Simulation summary

At the r2SCAN+rVV10 level, the etch step *W + *Cl → WCl(g) (the W is an adatom, and takes Cl from the terrace) on W(110) with its terrace covered by 0.9 Cl per nm² (1.13 nm² cell) (remark: not checked against measurements; a higher saddle may lie on the way; the open-shell product is less sure) shows an overall barrier height with desorption, max(Ej − Ei) for state j after state i of 7.18 eV.
According to r2SCAN on r2SCAN+rVV10 geometries, the reaction Hf-N + NH3 → Hf-NH2 + H-N of one molecule with one Hf-N bond in Hf2Si2O5N2 with an amorphous structure (at one 2.01 Å bond picked for a low transition state and for a low product, with the attacked Hf bonded to 4 O and 2 N, and the leaving N to 2 Si and 1 Hf at angles of 121° and 138° to the bond) (remark: barely checked against measurements; a learned potential made the glass; other bonds change too; probably about 0.2 eV too low, to judge by coupled cluster on molecules; the search is unsure in glasses with a metal; includes the molecule's move from another atom, where it may react more easily; the attacked bond doesn't fully break; a higher saddle may lie on the way) has a barrier to reaction from the molecule's energetically most favourable state beside the bond of 1.17 eV.
According to LAK on r2SCAN geometries, Si-substituted In2O3 (Ia-3, 6.25% of the In sublattice, dopant concentration 1.9×10²¹ cm⁻³) (periodic array of neutral dopants, site beside 6 O, at the undoped r2SCAN lattice, site symmetry -3, no spin-orbit coupling) (remark: the same calculation in HSE06 missed its lab check; another form is close in energy, and other methods may prefer it) has an absorption-edge blueshift of the pristine host in the rigid-band approximation (RBA) at equivalent electron doping of 1.680 eV, an optical effective mass of the undoped host in the rigid-band approximation at the same electron concentration of 0.463 m0 and an unscreened plasma frequency ħω_p (rigid-band model of the undoped host, same electron density) of 2.39 eV.
At the r2SCAN meta-GGA level, an O atom (bonded to 1 Ga and 2 Zn; 2.51 Å from the defect) at interstitial H (charge +1; as a hydroxyl; nearest metals Zn at 2.3 Å, Zn at 2.4 Å, Zn at 2.5 Å, Zn at 2.8 Å and Zn at 3.2 Å) in amorphous Ga-Zn-O with Ga:Zn = 1:1 (remark: such values missed their lab check; a learned potential made the glass; the sign means little, as η is near 1) shows an electric quadrupole coupling constant C_Q of the O-17 nucleus of -4.30 MHz and an asymmetry parameter of the nuclear quadrupole interaction of 0.98.
According to RPBE ΔSCF on r2SCAN+rVV10 geometries, a surface Ir atom (bonded to 9 Ir, and to O of the adsorbate; level with the adsorbate-free surface's top heavy atom; one of 2 alike) beside intact adsorbed CF3COOH on bare Ir(111) (coverage 0.98 per nm²) (remark: its lab check passed, but had no case like this) has an Ir 4f7/2 core-level binding energy (CLBE, Fermi-level reference, aligned to one measured peak) of 60.63 eV and a ΔBE(Ir 4f7/2) vs. the substrate peak of -0.17 eV.
According to DD-r2SCAN, a Ru atom occupying an Al lattice site (RuAl) in sapphire (Al2O3) (net spin 1 μB at charge -4 and 0 μB at charge -5) (remark: one charge is never the lowest (negative U); an unsure charge correction) has an ε(5−/4−) − Ev of 8.78 eV and an Ec − ε(5−/4−) of 1.37 eV.
At the r2SCAN-D4//ωB97X-D3(BJ) level, the gas-phase dissociation SnH(OMe)2 → SnH(OMe) + OCH3 (remark: not checked against measurements) shows a bond dissociation energy at 0 K of 1.77 eV.
According to HSE06 on r2SCAN geometries, the In vacancy at the perfect screw dislocation in InP in F-43m (Burgers vector 1/2⟨110⟩, line along ⟨110⟩, core structure: glide set, reconstructed with a double period, one defect per 16.7 Å of line) (remark: the same calculation in r2SCAN missed its lab check in Si; a neighbour fills the vacancy at the core or in the bulk) has a binding energy to the dislocation (positive = attractive) at a Fermi level 0.55 eV above the VBM of 1.62 eV and a binding energy to the dislocation (positive = attractive) at a Fermi level 1.25 eV above the VBM of 1.66 eV.
According to DFT (PBEsol), an isolated Co adatom on the bare AlN(10-10) surface (remark: the same calculation in r2SCAN+rVV10 missed its lab check on barriers; assumes that the spin changes freely along the path; functionals disagree on its spin) has a lowest hopping diffusion barrier of 0.669 eV and an activation energy for adatom hopping in the second easiest direction of 1.740 eV.
According to rev-vdW-DF2, B_S defect in a free-standing 2H-WS2 monolayer has a lowest-energy charge state for a mid-gap Fermi level of -1 e.
According to rev-vdW-DF2//r2SCAN+rVV10, the etch step (*O)2SiF2 + PF3(g) → (*O)SiF3 + *OPF2 (PF3 breaking the Si-O back bond; once the site has reacted with 1 HF) on (101)-oriented α-cristobalite SiO2 with 4.9 single surface silanol groups per square nanometer (1.63 nm² cell) (remark: not checked against measurements) has a reactant adsorption energy (negative if bound) of -0.24 eV, a reaction energy from separated reactants to product of 0.49 eV and a reaction energy ΔE at the best site identified (product minus isolated reactants) of 0.18 eV.
At the ωB97X-D3(BJ) level, the transition state of the gas-phase silylation RhCl(PF3)2 + SiH2Cl2 → Rh(SiHCl2)(PF3)2 + HCl (singlet path, step 1 of 2) shows a Rh-Cl bond length (bond that breaks during the reaction) of 2.31 Å, a MBO(Rh–Cl) for the bond broken during the reaction of 0.85, a H-Si bond length (bond that breaks during the reaction) of 2.24 Å, a MBO(H–Si) for the bond broken during the reaction of 0.14, a Rh–Si distance (bond formed in the reaction) of 2.27 Å and a Mayer bond order of the Rh–Si bond formed in the reaction of 0.96.
At the HISS level, a Ge dangling bond backed by two Si and one Ge near the interface of SiO2 on relaxed Si0.25Ge0.75(001) (1.4 Å into the Si0.25Ge0.75 from interface 1, total charge +1, reaction: Ge-H + H on an anion → bare Ge + H2) (remark: one path at one site in one model; the same calculation in HSE06 missed its lab check) shows an energy of the transition state measured from the separated neutral dangling bond, H2 gas molecule and hole at the top of the Si0.25Ge0.75 valence band of 0.48 eV and an EFS relative to isolated DB⁰ + H2(g) + h⁺ at the Si0.25Ge0.75 VBM of 0.03 eV.
At the HSE06 on r2SCAN geometries level, an O atom (bonded to 2 In and 1 Ga at 1.84 to 2.12 Å) in amorphous InGaZnO4 (defect-free, quenched sample 2) (remark: such values missed their lab check; a learned potential made the glass) shows an electric quadrupole coupling constant C_Q of the O-17 nucleus of 5.47 MHz.
At the r2SCAN+rVV10 level, tetrakis(tert-butoxo)hafnium adsorbed on a full inhibitor layer of ethanol (bound by EtOH → C2H5O* + ½ H2; 5.7 per nm²) on clean Ru(0001) (1.57 nm² cell) shows a shortest H(molecule)–H(inhibitor) distance of 2.15 Å, a h(Hf) of the precursor above the uppermost heavy atom of the unperturbed layer of 3.5 Å and a Bader charge of the adsorbate of 0.01 e.
At the HSE06 hybrid DFT level, a complex of a vacant Si site and a Ge atom occupying a Si lattice site (VSi–GeSi) in 4H-SiC (in the lowest form on its migration path) (remark: a rival form or path lies close; the pair may not be bound; the supercell may bias an open shell's anisotropy; not checked against measurements) shows a lowest eigenvalue of the elastic dipole tensor in charge state 0 (positive for lattice expansion) of -22.4 eV, an intermediate eigenvalue of the elastic dipole tensor in charge state 0 (positive for lattice expansion) of -10.3 eV and a largest principal value of the elastic dipole tensor in charge state 0 (positive for lattice expansion) of 5.5 eV.